Computed values

| Compound | Symmetry | Case | Method | Adsorption energy of intact CH4 from a machine-learned potential, with geometries optimized by the same potential [eV] |
|---|---|---|---|---|
| Sc2CoGe6 | Cmce | (001) surface | PET-MAD | -0.15 |